According to SevenNet-0 (machine-learned potential), MgP2O6 (P-31m) (on the lattice of MgAs2O6) (remark: without LO-TO splitting) has a highest optical phonon frequency at Γ of 787 cm^-1.
According to DFT (PBEsol), AlPd2Y (P6_3/mmc) (at 6 GPa) (remark: without LO-TO splitting) has a highest optical phonon frequency at Γ of 316 cm^-1.
At the PET-OMat-S (machine-learned potential) level, InNb5 (P4/mmm) (+2.4% biaxial strain in the (001) plane) (remark: without LO-TO splitting) shows a highest optical phonon frequency at Γ of 205 cm^-1.
At the DFT (PBEsol) level, Ti6Al2O (Fm-3m) (remark: without LO-TO splitting) shows a highest optical phonon frequency at Γ of 502 cm^-1.
At the rVV10 level, HfSSe (P3m1) (at 8 GPa) (remark: without LO-TO splitting) shows a highest optical phonon frequency at Γ of 344 cm^-1.
According to hybrid DFT (HSE06), wurtz-stannite CdAg2SiS4 (+1.6% biaxial strain in the (010) plane, other dimensions held) (remark: without LO-TO splitting) has a highest optical phonon frequency at Γ of 515 cm^-1.
According to DFT (PBEsol), ordered Cs0.2K0.4Rb0.4F (C2/m) (remark: without LO-TO splitting) has a highest optical phonon frequency at Γ of 243 cm^-1.
According to DFT (PBEsol), ordered SrCdSi0.5Ge0.5 (P4mm) (remark: without LO-TO splitting) has a highest optical phonon frequency at Γ of 221 cm^-1.